Computed values

| formula | symmetry | case | theory | remark | theoretical band gap [eV] | expt. |
|---|---|---|---|---|---|---|
| rhombohedral NbTaLi2O6 | R3, No. 146 | uniaxial strain ∥ [0001]: -0.75% | HSE06@PBE | - | 5.47 | - |
| CdZn3S2Se2 | P3m1 | -3.6% biaxial strain in the (0001) plane | GW (G0W0@PBE) | - | 1.26 | - |
| trigonal ZnPb3Se4 | P3m1, No. 156 | - | DFT-HSE06 | - | 1.19 | - |
| YSc2N3 | P-3m1 | - | DFT-r2SCAN | - | 0.39 | - |
| B2 CuZr | - | ε_biax = +1.5% in the (001) plane | PBE+SOC | - | 0.00 | - |
| RuCoNiAl6 | P-3m1 | +2% biaxial strain in the (0001) plane | DFT-r2SCAN | - | 0.00 | - |
| rutile iron(II) fluoride | P4_2/mnm, No. 136 | - | DFT-HSE06 | - | 3.58 | - |
| LuS | Fm-3m | on the lattice of YS | DFT-PBE | - | 0.00 | - |
| SiGe | Cm | +2.4% uniaxial strain along [010] | DFT (LDA) | - | 0.31 | Si0.5Ge0.5 (alloy, amorphous): optical gap 1.45 eV (film, hydrogenated a-Si,Ge:H, about 50 at.% Ge, glow discharge, Tauc plot) |
| KAgH2O2 | Pma2 | - | LAK | - | 1.76 | - |
| rhombohedral AlInSc3N5 | R3m, No. 160 | ε_biax = +2% in the (0001) plane | optB88-vdW | - | 0.71 | - |
| Cd2SSe | P-4m2 | - | DFT-HSE06 | - | 1.75 | - |
| SiGe3C4 | P-43m | +3% biaxial strain in the (111) plane | GLLB-SC | - | 2.56 | - |
| orthorhombic Sb2SSeI2 | Pmn2_1, No. 31 | uniaxial strain ∥ [010]: -1.2% | PBE+D4 | - | 1.37 | - |
| trigonal MoWSSe3 | P3m1, No. 156 | ε_biax = -3% in the (0001) plane | HSE06@PBE | - | 0.98 | - |
| trigonal SnGe4Si | P3m1, No. 156 | - | AM05 | - | 0.00 | - |
| Al4As3Sb | R3m | at 8 GPa | GW (G0W0@PBE) | - | 1.08 | - |
| 14H-silicon carbide | - | external pressure of 5 GPa | DFT-PBEsol | doubtful: the differences between the cells may be largely numerical noise or rounding | 1.69 | SiC (6H, P63mc) at ambient pressure: band gap 3.03 eV (0 K, indirect) |
| trigonal TiWN2 | P-3m1, No. 164 | using the WMoN2 cell parameters | DFT (LDA) | - | 0.00 | - |
| Mo2SSe2Te | P3m1 | - | r2SCAN+D3(BJ) | - | 0.55 | - |
| H2FeO2 | - | two-dimensional crystal, both in-plane lattice constants changed by -1% | DFT-PBEsol | - | 0.00 | - |
| hexagonal vanadium carbide | P6_3/mmc, No. 194 | starting from the NiAs-type structure | DFT-PBE | - | 0.00 | VC (NaCl type, Fm-3m): band gap 0 eV (a metal, no gap) |
| trigonal GaIn3N4 | P3m1, No. 156 | - | DFT-PBEsol | - | 0.00 | - |
| Na2CaZrO4 | P-1 | - | DFT-PBEsol | - | 4.24 | - |